Formula; Space group; Theory; Direct absorption edge (α = 1 μm⁻¹) [eV]; Calculated onset energy in excess of the band gap E_g [eV]; Direct absorption edge (α = 10 μm⁻¹) [eV]; Optical absorption coefficient for vertical transitions at a wavelength of 589 nm [per μm]; η_max of an ideal 0.5 μm thick solar cell (direct transitions only) [%]
AgScCl4; C2/m; r²SCAN+rVV10 shifted to the HSE06 gap; 3.68; 0.54; 3.83; 0.00; 0.6
Rb₂CeMnO₄; P2/m; r²SCAN+U shifted to the HSE06 gap; 3.04; 0.13; 4.75; 0.00; 4.3